First-principles data

Hg<sub>2</sub>CdSeTe<sub>2</sub> in Imm2; hybrid DFT (HSE06); calculated bandgap: 0.26 eV
Ni<sub>2</sub>Zr<sub>2</sub>GeSb in I-42d, (110) facet, 6.3 Å thin film; DFT (r2SCAN); calculated bandgap: 0.00 eV
Ru$_{2}$IrRhCo$_{5}$Pt in Cm, No. 8; DFT (r2SCAN); calculated bandgap: 0.00 eV
Al<sub>2</sub>Pt<sub>2</sub>LaMg in P-3m1, (10-10) facet, 11.4 Å thin film; DFT-PBEsol; calculated bandgap: 0.00 eV